First-principles data

Q: What does hybrid DFT (HSE06) give for triclinic ordered Mg0.4Zn0.6S0.2Se0.8 (P1) (remark: doubtful: it includes the strain energy of another functional's geometry)?
A: The enthalpy of mixing ΔH_mix from the I-4 end members Zn5SSe4 and Mg5SSe4 is 11.47 meV atom⁻¹.

Task: estimate the hybrid DFT (HSE06) result for monoclinic ordered Mg0.6Zn0.4S0.2Se0.8 (C2) (remark: doubtful: it includes the strain energy of another functional's geometry).
Answer: enthalpy of mixing ΔH_mix from the I-4 end members Zn5SSe4 and Mg5SSe4 10.15 meV atom⁻¹